| formula | space group | system | functional | remark | specific surface energy [J m⁻²] |
|---|---|---|---|---|---|
| AsGe2P3Zn2 (20-1) surface | C2, no. 5 | - | DFT-r2SCAN | - | 0.9 |
| potassium orthovanadate (100) surface | P213, no. 198 | - | DFT-r2SCAN | perhaps lowered by a distortion | 0.4 |
| CoAl6 | Cmcm | (221) surface, no spin | DFT-r2SCAN | - | 1.0 |
| Cd2Cs2S3 (111) surface | C2/m, no. 12 | - | r2SCAN+rVV10 | - | 0.3 |